Formula, Space group, Functional, Remark, Bulk modulus [GPa]
Co₆Zn₂CdSi₃, No. 65, GGA-PBEsol, doubtful: it relaxed to a cell whose proportions differ from the given one's by over 8%, 195
ordered SrS₀.₂₅Se₀.₇₅, No. 13, PET-OMat-S (machine-learned potential), -, 42
CuZnGaS₃, No. 8, r²SCAN, -, 82
Hf2NbIr9, P-3m1, GGA-PBEsol, -, 320
Nb4Co2Ag, Cmmm, PET-OMat-S (machine-learned potential), -, 174
Mn₃CrFe₃Co₄Si₅, No. 160, MACE-MPA-0 (machine-learned potential), -, 190
WRu₃CoSi₅, No. 99, PET-OMat-S (machine-learned potential), -, 229
Na₂LiRhH₆, No. 225, r²SCAN, -, 44
NaGeBiTe3, P3m1, GGA-PBEsol, -, 35
Pd₇Ag₂, No. 162, EAM (force field), -, 171
HfMoN, No. 129, MACE-MPA-0 (machine-learned potential), -, 300
Sc₆Ru₅Ag, No. 71, SevenNet-0 (machine-learned potential), -, 141